First-principles data

Within HSE06, CaAgSn2 (P4/nmm) (on the lattice of CaAgBi2) is found to have a bulk elastic modulus of 29 GPa.

Co4CuSe8 (F-43m) was studied in PET-OMat-S (machine-learned potential), where its bulk elastic modulus equals 56 GPa.

orthorhombic Mg₃GeS₂Se₂ (Cmmm) was studied in r2SCAN, where its conduction-band effective mass equals 0.28 m_e.

trigonal BaCaHg₂As₂ (P3̄m1) was studied in r2SCAN, where its density ρ equals 7.403 g/cc, its mean nearest-neighbour distance equals 3.028 Å, its a-axis lattice constant equals 4.917 Å, its lattice constant c equals 7.803 Å and its mean bond length between the Hg site and its 3 nearest neighbours equals 2.853 Å.

cubic RuPtAgAl (F4̄3m) was studied in LDA, where its density of electronic states g(E) within roughly 0.2 eV on either side of the Fermi level equals 1.256 states/eV per atom, its Fermi velocity averaged over the Fermi surface equals 2.232 10⁵ m/s, its spin polarization around the Fermi energy equals -4.16 % and its largest local spin magnetic moment μ_spin equals 0.158 μ_B.

tetragonal Au₂In₄Sn (I4mm) was studied in PET-OMAD-S (machine-learned potential), where its E_f equals -0.08 eV/atom.

Within WC, trigonal Mn₂Co₃Ge (P3̄m1) is found to have a density of electronic states g(E) within roughly 0.2 eV on either side of the Fermi level of 0.344 states/eV per atom, a spin polarization around the Fermi energy of 99.72 % and a largest local spin magnetic moment μ_spin of 2.858 μ_B.

Within PBEsol, tetragonal MgMnSi (P4/nmm) is found to have a second-order elastic constant C13 of 57.26 GPa, a second-order elastic constant C33 of 179.1 GPa, a second-order elastic constant C44 of 50.64 GPa, a largest local spin magnetic moment μ_spin of 1.790 μ_B, a VRH Poisson's ratio of 0.265 and an aggregate compressional wave velocity VP of 6.718 km/s.

Within MS-B86bl, triclinic CoNiV₄Se₈ (P1̄) (under 15 GPa pressure) is found to have a density of electronic states g(E) within roughly 0.4 eV on either side of the Fermi level of 0.582 states/eV per atom.

Within r2SCAN, tetragonal SrMg₂Zn₂ (I4/mmm) (remark: without LO-TO splitting) is found to have a highest optical phonon frequency at Γ of 240 cm^-1.

Within mBJ, tetragonal AuInS₂ (P4₂/m) is found to have a calculated direct gap Eg,dir of 3.884 eV.

NiCu3Ru5 (Imm2) (+0.5% biaxial strain in the (001) plane) was studied in MACE-MPA-0 (machine-learned potential), where its strain energy per atom equals 0.812 meV atom⁻¹ and its average in-plane stress (tensile positive) equals 1.990 GPa.

orthorhombic MgScPt₄Ge₂ (Amm2) was studied in LAK, where its density of electronic states g(E) within roughly 0.2 eV on either side of the Fermi level equals 0.300 states/eV per atom.

Within revTPSS, tetragonal UWN₄ (P4/mmm) (biaxial ε∥ = +1.5%, (001) plane) is found to have a density of electronic states g(E) within roughly 0.2 eV on either side of the Fermi level of 0.462 states/eV per atom.

tetragonal TaTi₅Fe₂ (P4̄m2) was studied in HSE06, where its density of electronic states g(E) within roughly 0.2 eV on either side of the Fermi level equals 0.848 states/eV per atom.

cubic TiVFeCo (F4̄3m) (biaxial ε∥ = -0.8%, (001) plane) was studied in PBEsol+DMFT, where its calculated electronic band gap equals 0.00 eV.